First-principles data

GGA-PBEsol predicts that Ni$_{2}$CoIn$_{3}$ (space group Cmmm) has a speed of sound (longitudinal, polycrystalline) of 4.853 km s⁻¹, a polycrystalline shear wave velocity of 2.641 km s⁻¹ and a θ$_{D}$ from the mean sound velocity of 343.0 K.

PET-OMAD-S (machine-learned potential) predicts that VMo (space group Pm$\bar{3}$m) has a speed of sound (longitudinal, polycrystalline) of 5.698 km s⁻¹, a polycrystalline shear wave velocity of 2.417 km s⁻¹ and a θ$_{D}$ from the mean sound velocity of 337.6 K.

MACE-MPA-0 (machine-learned potential) predicts that InAlGaAs2Sb (space group Cm) has a speed of sound (longitudinal, polycrystalline) of 4.117 km s⁻¹, a polycrystalline shear wave velocity of 2.196 km s⁻¹ and a θ$_{D}$ from the mean sound velocity of 241.6 K.

PET-OMAD-S (machine-learned potential) predicts that CaAg$_{2}$In (space group Fm$\bar{3}$m) has a speed of sound (longitudinal, polycrystalline) of 3.467 km s⁻¹, a polycrystalline shear wave velocity of 1.651 km s⁻¹ and a θ$_{D}$ from the mean sound velocity of 201.3 K.

GGA-PBEsol gives Cs2KAg3C6 (space group C2/m) (remark: doubtful: it relaxed to a cell whose proportions differ from the given one's by over 8%) a speed of sound (longitudinal, polycrystalline) of 3.534 km s⁻¹, a polycrystalline shear wave velocity of 1.895 km s⁻¹ and a θ$_{D}$ from the mean sound velocity of 208.5 K.

SevenNet-0 (machine-learned potential) gives AgYScAl (space group F-43m) a speed of sound (longitudinal, polycrystalline) of 4.111 km s⁻¹, a polycrystalline shear wave velocity of 1.736 km s⁻¹ and a θ$_{D}$ from the mean sound velocity of 208.0 K.

PET-OMAD-S (machine-learned potential) gives InGaAl2SbAs3 (space group Cm) a speed of sound (longitudinal, polycrystalline) of 4.536 km s⁻¹, a polycrystalline shear wave velocity of 2.524 km s⁻¹ and a θ$_{D}$ from the mean sound velocity of 284.2 K.

GGA-PBEsol gives Cd$_{2}$ZnHgTe$_{4}$ (space group Pm) a speed of sound (longitudinal, polycrystalline) of 3.154 km s⁻¹, a polycrystalline shear wave velocity of 1.556 km s⁻¹ and a θ$_{D}$ from the mean sound velocity of 162.8 K.

HISS gives Ba$_{2}$Sr$_{2}$AsBiO (space group Imm2) a speed of sound (longitudinal, polycrystalline) of 3.614 km s⁻¹, a polycrystalline shear wave velocity of 2.099 km s⁻¹ and a θ$_{D}$ from the mean sound velocity of 217.0 K.

GGA-PBEsol predicts that BaSr$_{2}$Au$_{3}$O$_{6}$ (space group C2/m) has a speed of sound (longitudinal, polycrystalline) of 3.346 km s⁻¹, a polycrystalline shear wave velocity of 1.397 km s⁻¹ and a θ$_{D}$ from the mean sound velocity of 172.1 K.

PET-OMAD-S (machine-learned potential) gives Ta$_{2}$WMo (space group F$\bar{4}$3m) a speed of sound (longitudinal, polycrystalline) of 4.418 km s⁻¹, a polycrystalline shear wave velocity of 2.024 km s⁻¹ and a θ$_{D}$ from the mean sound velocity of 267.2 K.

SevenNet-l3i5 (machine-learned potential) gives Sc$_{4}$As$_{3}$Se (space group Pm$\bar{3}$m) a speed of sound (longitudinal, polycrystalline) of 5.307 km s⁻¹, a polycrystalline shear wave velocity of 2.842 km s⁻¹ and a θ$_{D}$ from the mean sound velocity of 343.9 K.

PET-OMAD-S (machine-learned potential) gives Tl2NaRhF6 (space group Fm-3m) a speed of sound (longitudinal, polycrystalline) of 3.172 km s⁻¹, a polycrystalline shear wave velocity of 1.599 km s⁻¹ and a θ$_{D}$ from the mean sound velocity of 215.2 K.

GGA-PBEsol gives Ca$_{2}$SnPtO$_{6}$ (space group C2/m) a speed of sound (longitudinal, polycrystalline) of 5.995 km s⁻¹, a polycrystalline shear wave velocity of 3.239 km s⁻¹ and a θ$_{D}$ from the mean sound velocity of 473.1 K.

PET-OMat-S (machine-learned potential) predicts that In$_{2}$AlGaB$_{2}$P$_{6}$ (space group P1) has a speed of sound (longitudinal, polycrystalline) of 6.333 km s⁻¹, a polycrystalline shear wave velocity of 3.658 km s⁻¹ and a θ$_{D}$ from the mean sound velocity of 454.2 K.

GGA-PBEsol predicts that Gd$_{2}$Mn$_{2}$Si$_{5}$Ge (space group Amm2) has a speed of sound (longitudinal, polycrystalline) of 5.420 km s⁻¹, a polycrystalline shear wave velocity of 2.915 km s⁻¹ and a θ$_{D}$ from the mean sound velocity of 382.3 K.

GGA-PBEsol gives Mo$_{2}$Ru$_{2}$CN (space group Pm) a speed of sound (longitudinal, polycrystalline) of 7.048 km s⁻¹, a polycrystalline shear wave velocity of 3.685 km s⁻¹ and a θ$_{D}$ from the mean sound velocity of 546.8 K.

GGA-PBEsol gives TaRe (space group Pm$\bar{3}$m) a speed of sound (longitudinal, polycrystalline) of 5.167 km s⁻¹, a polycrystalline shear wave velocity of 2.829 km s⁻¹ and a θ$_{D}$ from the mean sound velocity of 373.0 K.

SevenNet-l3i5 (machine-learned potential) gives K2SnTaO6 (space group Fm-3m) a speed of sound (longitudinal, polycrystalline) of 6.653 km s⁻¹, a polycrystalline shear wave velocity of 3.601 km s⁻¹ and a θ$_{D}$ from the mean sound velocity of 500.1 K.

vdW-DF2 gives HfRuIrAl (space group F$\bar{4}$3m) a speed of sound (longitudinal, polycrystalline) of 4.965 km s⁻¹, a polycrystalline shear wave velocity of 2.734 km s⁻¹ and a θ$_{D}$ from the mean sound velocity of 356.6 K.

GGA-PBEsol gives Sr$_{2}$EuAl (space group P4mm) a speed of sound (longitudinal, polycrystalline) of 3.070 km s⁻¹, a polycrystalline shear wave velocity of 1.872 km s⁻¹ and a θ$_{D}$ from the mean sound velocity of 184.3 K.

GGA-PBEsol gives Mg$_{2}$Zn$_{2}$CdO$_{5}$ (space group Cm) a speed of sound (longitudinal, polycrystalline) of 5.922 km s⁻¹, a polycrystalline shear wave velocity of 2.706 km s⁻¹ and a θ$_{D}$ from the mean sound velocity of 390.6 K.

GGA-PBEsol predicts that Al$_{5}$InSbAs$_{5}$ (space group Cm) has a speed of sound (longitudinal, polycrystalline) of 4.969 km s⁻¹, a polycrystalline shear wave velocity of 2.751 km s⁻¹ and a θ$_{D}$ from the mean sound velocity of 310.6 K.

GGA-PBEsol gives Y$_{2}$Ir$_{2}$Cd (space group Immm) a speed of sound (longitudinal, polycrystalline) of 3.851 km s⁻¹, a polycrystalline shear wave velocity of 1.682 km s⁻¹ and a θ$_{D}$ from the mean sound velocity of 205.8 K.